| Formula | Space group | System | Theory | Remark | Result |
|---|---|---|---|---|---|
| ordered Hf0.5Ti0.5Te2 | P2/m | - | r²SCAN+D3(BJ) | - | N(E) within ~0.4 eV of E_F 0.381 states/eV per atom |
| Cd5SnSe3TeS2 | Cm | - | r2SCAN | - | N(E) within ~0.4 eV of E_F 0.065 states/eV per atom |
| NiFe2Hf3 | I4/mmm | I4/mmm atomic arrangement with 67% mixed pairs | vdW-DF3-opt1 | - | N(E) within ~0.4 eV of E_F 0.780 states/eV per atom; energy relative to the ordered P4/mmm structure 4.557 meV per atom |
| Ni3Co3Ge2Si4 | Pm | at a pressure of 16 GPa | PBEsol | doubtful: the average over energy may be far from the value at the Fermi level itself, and can even change the other way | N(E) within ~0.4 eV of E_F 0.464 states/eV per atom |
| V5Ba5O14 | P-3m1 | biaxially strained by +0.5% in the (0001) plane | r2SCAN | - | N(E) within ~0.4 eV of E_F 0.267 states/eV per atom; near-E_F spin polarization 96.63 %; max. atomic spin moment m_s 2.021 Bohr magnetons |
| delta3-MoN | - | at a pressure of 5 GPa | r2SCAN | - | N(E) within ~0.4 eV of E_F 0.363 states/eV per atom |
| Al2Ni9Si | P4/mmm | - | LDA | - | N(E) within ~0.4 eV of E_F 0.972 states/eV per atom |
| SnPdSe4 | P21/c | - | HSE06 | - | N(E) within ~0.4 eV of E_F 0.252 states/eV per atom |